Calculated properties

At the RPBE level, Zn at the Σ3 (111)[1-10] symmetric tilt grain boundary in bcc Mo (areal solute density 1.45 atoms/nm²) (remark: the same calculation in r2SCAN missed its lab check) shows a ΔE_seg of the lowest-energy segregation site vs. the most stable bulk Mo site (negative = favourable) of -0.46 eV.